Formula; Space group; System; Theory; Result
gamma-InSe; -; -; rev-vdW-DF2; mean atomic volume 30.4 Å³ per atom
hexagonal AlYO₃; No. 194; biaxial ε∥ = +1.5%, (112̄0) plane; TASK; calculated Eg 5.62 eV
orthorhombic VCoSe₄; No. 65; -; AM05; DOS near EF (about ±0.2 eV) 0.837 states/eV per atom
trigonal Si₂CGe; No. 156; at 16 gigapascals; PBEsol; "crystal density 4.582 g/cc; average distance from each atom to its closest neighbor 2.023 angstrom; shortest C–neighbor distance in the first coordination shell 1.791 angstrom; maximum first-shell C–neighbour separation r_max 1.899 angstrom; ΔV/V -14.18 %"
L10 GaMn; No. 123; -; PBE; net spin moment 1.27 Bohr magnetons per atom
cubic ReCs₂Cl₆; No. 225; -; r2SCAN; net spin moment 0.33 Bohr magnetons per atom
orthorhombic SnZr₂HfO₈; No. 38; biaxial ε∥ = -1%, (010) plane; PBE; "lattice constant a 3.553 angstrom; b-axis lattice constant 7.340 angstrom; c 10.58 angstrom; crystal density 7.317 g/cc; average distance from each atom to its closest neighbor 2.056 angstrom; shortest Sn–neighbor distance in the first coordination shell 2.058 angstrom"
monoclinic Cd₃Pd₃Sb₂; No. 6; biaxial ε∥ = +1%, (010) plane; PET-OMat-S (machine-learned potential); "E_strain 0.914 meV per atom; mean in-plane normal stress in the tension-positive convention 0.657 GPa"